Simulation summary

- cobalt disilicide (No. 225), 0.2 at.% Co-rich: PBEsol + dilute-defect thermodynamics (remark: the same calculation in r2SCAN missed its lab check on diffusion in compounds) effective activation energy at 300 °C of diffusion by the Co vacancy, formation plus migration 3.86 eV, effective activation energy at 300 °C of diffusion by the Si vacancy, formation plus migration 3.95 eV, effective activation energy at 300 °C of diffusion by the Si antisite-vacancy pair, formation plus migration 4.89 eV, effective activation energy at 300 °C of diffusion by the divacancy, formation plus migration 4.31 eV, effective activation energy at 300 °C of diffusion by the Co interstitial, formation plus migration 2.54 eV, effective activation energy at 300 °C of diffusion by the Si interstitial, formation plus migration 4.26 eV